Computed values

crystal & symmetry & system & theory & result \\
\hline
W$_{2}$PtNi & Pmmm, No. 47 & - & PET-OMat-S (machine-learned potential) & shear modulus (Hill average) 86.81 GPa; Young's modulus (Hill average) 234.1 GPa; Poisson's ratio (Hill average) 0.348; longitudinal speed of sound in a polycrystal 4.590 km/s; transverse speed of sound in a polycrystal 2.215 km/s; elastic Debye temperature 303.4 K \\
FeCoB & Pbcm, No. 57 & - & MACE-MPA-0 (machine-learned potential) & volume 8.8 Å³ per atom \\
Ti$_{4}$O$_{7}$Te & Pmm2, No. 25 & - & PBEsol & formation energy -2.77 eV per atom \\
wurtzite magnesia & P6$_{3}$mc, No. 186 & uniaxial strain ε = +0.8% along [11$\bar{2}$0] & MACE-MPA-0 (machine-learned potential) & energy relative to the unstrained cell 0.319 meV/atom; uniaxial stress, positive in tension 1.033 GPa \\